According to r2SCAN shifted to the HSE06 gap, Cr2PdNa3S6 (C2/m) has an α_dir(589 nm) of 10 per μm.
At the r2SCAN+rVV10 shifted to the HSE06 gap level, gallium(I) chloride (C2/m) shows an α_dir(589 nm) of 17 per μm.
At the r2SCAN+U shifted to the HSE06 gap level, CaLaTi2O6 (P2) shows an α_dir(589 nm) of 9.0 per μm.
At the r2SCAN shifted to the HSE06 gap level, IrRhLi4O6 (C2) shows an α_dir(589 nm) of 44 per μm.
At the r2SCAN+U shifted to the HSE06 gap level, Na2CeVO4 (P2/m) shows an α_dir(589 nm) of 22 per μm.
According to r2SCAN+rVV10 shifted to the HSE06 gap, FeAt2 (Ibam) has an α_dir(589 nm) of 24 per μm.
According to r2SCAN shifted to the HSE06 gap, MgCrN2 (P63/mmc) has an α_dir(589 nm) of 18 per μm.
According to r2SCAN+rVV10 shifted to the HSE06 gap, PuPdCl6 (C2/m) has an α_dir(589 nm) of 5.0 per μm.
According to r2SCAN shifted to the HSE06 gap, Cu3YRb2F12 (C2) has an α_dir(589 nm) of 12 per μm.
At the r2SCAN+U+rVV10 shifted to the HSE06 gap level, AuMnBr6 (C2/m) shows an α_dir(589 nm) of 6.6 per μm.
At the r2SCAN+rVV10 shifted to the HSE06 gap level, RuOCl2 (Immm) shows an α_dir(589 nm) of 6.4 per μm.
According to r2SCAN+rVV10 shifted to the HSE06 gap, AuCuK2Br6 (I4/mmm) has an α_dir(589 nm) of 35 per μm.
According to r2SCAN+rVV10 shifted to the HSE06 gap, MnYSrSe4 (P21/m) has an α_dir(589 nm) of 18 per μm.
At the r2SCAN shifted to the HSE06 gap level, Ag3InF8 (P1) shows an α_dir(589 nm) of 11 per μm.
At the r2SCAN+U shifted to the HSE06 gap level, Fe8SiO12 (P21/m) shows an α_dir(589 nm) of 4.0 per μm.
At the r2SCAN+rVV10 shifted to the HSE06 gap level, UCs2S4 (I4/mmm) shows an α_dir(589 nm) of 19 per μm.
According to r2SCAN+rVV10 shifted to the HSE06 gap, CsAuBr2Cl (I4/mmm) has an α_dir(589 nm) of 40 per μm.
At the r2SCAN+rVV10 shifted to the HSE06 gap level, Re4O9Cl8 (P-1) shows an α_dir(589 nm) of 7.1 per μm.
According to r2SCAN shifted to the HSE06 gap, RuSr2O5 (Pnma) has an α_dir(589 nm) of 14 per μm.
At the r2SCAN shifted to the HSE06 gap level, Sr6Rh5O15 (R32) shows an α_dir(589 nm) of 52 per μm.
At the r2SCAN+U shifted to the HSE06 gap level, TaMn2Ba3O9 (C2/m) shows an α_dir(589 nm) of 27 per μm.
According to r2SCAN shifted to the HSE06 gap, Ir2Na3O6 (R-3) has an α_dir(589 nm) of 34 per μm.
According to r2SCAN+rVV10 shifted to the HSE06 gap, C13H11ClN2OPt (P-1) has an α_dir(589 nm) of 5.5 per μm.
At the r2SCAN shifted to the HSE06 gap level, TaBaN2 (Cmce) shows an α_dir(589 nm) of 22 per μm.
According to r2SCAN+rVV10 shifted to the HSE06 gap, BiKGeS3 (P21/m) has an α_dir(589 nm) of 9.9 per μm.
At the r2SCAN+U shifted to the HSE06 gap level, Cr2FeSrO8 (C2/m) shows an α_dir(589 nm) of 5.8 per μm.
At the r2SCAN+U shifted to the HSE06 gap level, HgCoPu2O8 (Cmmm) shows an α_dir(589 nm) of 33 per μm.
According to r2SCAN shifted to the HSE06 gap, Gd4TiO4Se4 (C2/m) has an α_dir(589 nm) of 10 per μm.
At the r2SCAN+rVV10 shifted to the HSE06 gap level, C12H12FeO6 (P21/c) shows an α_dir(589 nm) of 9.4 per μm and a theoretical maximum power conversion efficiency of a 0.5 μm thick solar cell from direct absorption of 23.4 %.
At the r2SCAN+U shifted to the HSE06 gap level, strontium molybdenum trioxide (Ibam) shows an α_dir(589 nm) of 26 per μm.
According to r2SCAN shifted to the HSE06 gap, V2CrAg2S6 (C2/m) has an α_dir(589 nm) of 13 per μm.
At the r2SCAN+rVV10 shifted to the HSE06 gap level, Fr2US4 (I4/mmm) shows an α_dir(589 nm) of 16 per μm.